Simulation summary

Task: estimate the r²SCAN+rVV10 result for Ca1 O12 Sr3 Ti4(2 0 -1) [C2, No. 5].
Answer: surface formation energy 1.4 J m-2

Task: estimate the Boltzmann equation in r²SCAN result for Cd1 Li2 Mg1 P2 [I-42d, No. 122] (temperature: 300).
Answer: directionally averaged lattice contribution to the thermal conductivity at 300 K (DFT, r2SCAN) 2.93 W m⁻¹ K⁻¹, smallest principal value of the lattice thermal conductivity tensor at 300 K from the Boltzmann transport equation with r²SCAN 2.92 W m⁻¹ K⁻¹, lattice thermal conductivity anisotropy ratio κ_max/κ_min at 300 K (BTE, r2SCAN) 1.01, average relative linewidth ⟨Γ/ω⟩ at 300 K from the r2SCAN phonon Boltzmann equation 2.16 % and coherence fraction κC/(κP + κC) at 300 K from r2SCAN BTE calculations 7.11 %